DFT results

Crystal & Space group & System & Theory & Remark & Result \\
\hline
strontium calcium iridium germanide (SrCaIr$_{4}$Ge$_{4}$) & Cmmm & biaxially strained by +1.5% in the (001) plane & SCAN & - & average volume per atom 18.5 Å³ per atom \\
NaHClBr & Cm & - & DFT-PBEsol & - & static dielectric constant ε$_{0}$ 7.6 \\
KNaYScSe$_{4}$ & P2/m & - & DFT-PBEsol & - & formation energy -1.65 eV per atom \\
VCu2 & Cmcm & on the lattice of VAu2 & DFT-r2SCAN & - & mean density of states in a window of roughly ±0.4 eV centred on E$_{F}$ 0.754 states/eV per atom; highest phonon frequency at q = 0 for the cell used in the calculation 156.8 cm-1; largest local spin magnetic moment μ$_{spin}$ 2.587 μB \\
gallium scandium nitride (Ga$_{2}$Sc$_{3}$N$_{5}$) & C2/m & - & DFT-HSE06 & - & lowest optical-branch frequency at the BZ center (negative for an imaginary mode) 57.41 cm-1 \\
Ga5N3Sb2 & R3m & - & AM05 & doubtful: it includes the strain energy of another functional's geometry & formation energy -0.26 eV per atom \\
cesium sodium iridium chloride (Cs$_{2}$NaIrCl$_{6}$) & P$\bar{3}$m1 & - & DFT-PBEsol & - & elastic constant C$_{13}$ 0.98 GPa; elastic constant C$_{33}$ 17.85 GPa; elastic constant C$_{44}$ 3.75 GPa; Poisson's ratio (Voigt–Reuss–Hill average) 0.215; v$_{L}$ (polycrystal) 2.095 km s⁻¹; speed of sound (shear waves, polycrystal) 1.262 km s⁻¹ \\
calcium vanadium manganese phosphide (CaVMnP$_{2}$) & I$\bar{4}$m2 & - & DFT-r2SCAN & doubtful: it relaxed to a cell whose proportions differ from the given one's by over 8% & net spin moment 0.39 μ_B/atom \\
Cu10CoNi & I4/mmm & - & PET-OMat-S (machine-learned potential) & - & elastic constant C$_{44}$ 83.94 GPa; Poisson's ratio (Voigt–Reuss–Hill average) 0.341; v$_{L}$ (polycrystal) 4.980 km s⁻¹; speed of sound (shear waves, polycrystal) 2.446 km s⁻¹; elastic Debye temperature θ$_{D}$ 360.9 K \\
zirconium molybdenum silicide (ZrMoSi$_{6}$) & P4/mmm & - & HISS & - & mean density of states in a window of roughly ±0.2 eV centred on E$_{F}$ 0.470 states/eV per atom; degree of spin polarisation around E$_{F}$ 0.69 %; largest local spin magnetic moment μ$_{spin}$ 0.788 μB \\
barium manganese zinc germanide (Ba$_{4}$MnZn$_{3}$Ge$_{4}$) & I$\bar{4}$2m & - & HSEsol & - & average volume per atom 25.8 Å³ per atom \\
Tl4As3Bi & P-43m & - & DFT-r2SCAN & - & mean density of states in a window of roughly ±0.2 eV centred on E$_{F}$ 0.103 states/eV per atom \\